Computed values

| compound | symmetry | case | method | lattice strain Δd/d0 of the (11-20) planes [%] |
|---|---|---|---|---|
| ordered Cd0.5Zn0.5O | R3m | +0.5% biaxial strain parallel to (11-20) | DFT (PBE) | -0.546 |